First-principles data

formula  space group  method  result
As2TeSeBr2  Pm, #6  PET-OMat-S+D3(BJ) (machine-learned potential)  lowest zone-center optical phonon frequency (negative if imaginary) 59.95 cm-1
ordered AlI0.5Br0.5  C2/m, #12  PET-OMAD-S+D3(BJ) (machine-learned potential)  lowest zone-center optical phonon frequency (negative if imaginary) 23.05 cm-1
Ag2CaSe2  P-3m1, #164  PET-OMAD-S (machine-learned potential)  lowest zone-center optical phonon frequency (negative if imaginary) 61.20 cm-1
Fe2Mn  Cmcm  PET-OMat-S (machine-learned potential)  lowest zone-center optical phonon frequency (negative if imaginary) 166.8 cm-1
Hg2Mg4SeTe5  Cm, #8  MACE-MPA-0 (machine-learned potential)  lowest zone-center optical phonon frequency (negative if imaginary) 24.49 cm-1
C12H16Cl2AgN4O8  P-1, #2  rVV10  lowest zone-center optical phonon frequency (negative if imaginary) 33.93 cm-1
Na2ZrTeO6  R-3  PBEsol  lowest zone-center optical phonon frequency (negative if imaginary) 77.89 cm-1; average ε_∞ 4.141; mean long-wavelength refractive index 2.035; birefringence (n_e − n_o) 0.009
Cu5Ir2Ni  Pmmm, #47  PET-OMat-S (machine-learned potential)  lowest zone-center optical phonon frequency (negative if imaginary) 83.21 cm-1